When InPt6Sm (space group P4/mmm) is calculated with DFT-r2SCAN, the V/N is 17.0 A^3/atom. We ran an optimally tuned hybrid with spin-orbit coupling on CsRbBr2 (space group P4/mmm) and found that its theoretical bandgap energy is 7.41 eV. We ran r2SCAN+rVV10 on Np2C (space group R-3m) and found that its V/N is 15.3 A^3/atom. We ran r2SCAN+rVV10 on SrAgPoF (space group P4/nmm) and found that its E_f is -2.03 eV/atom. When Ga4LuYb (space group Pmma) is calculated with DFT-r2SCAN, the magnetization M is 0.00 Bohr magnetons per atom. We ran DFT-PBE on Li2Ta3Os2Al (space group I-42d) (no spin) and found that its V/N is 15.4 A^3/atom. When LiScPtSn (space group F-43m) is calculated with DFT-r2SCAN, the V/N is 17.0 A^3/atom. When Y2SbAs (space group I41/amd) is calculated with r2SCAN+rVV10, the V/N is 27.0 A^3/atom. We ran DFT-PBE on SnNi4Sc (space group F-43m) and found that its ρ is 8.01 g/cc, its E_compound − E_competing phases is -19 meV/atom, its cohesive energy is 4.80 eV/atom and its electronic density of states at the Fermi level N(EF) is 0.83 per eV per atom. We ran r2SCAN+U on FeNiLi2O4 (space group C2/c) and found that its E_f is -1.70 eV/atom. We ran DFT-r2SCAN on GdGa3 (space group Pm-3m) and found that its maximum atomic magnetic moment μ_max is 7.12 μB, its magnetisation μ0M is 0.00 T, its unsigned degree of spin polarisation at EF is 0.0 % and its energy gain of the FM state over the most stable alternative spin configuration is -39 meV per magnetic atom. We ran r2SCAN+rVV10 on Cs2ThO3 (cesium thorate) (space group P63/mcm) and found that its ρ is 6.56 g/cc, its E_compound − E_competing phases is 118 meV/atom and its cohesive energy is 5.36 eV/atom. As measured, Cs2ThO3 (cubic) has a density of 6.349 g/cm³ (theoretical (X-ray) density).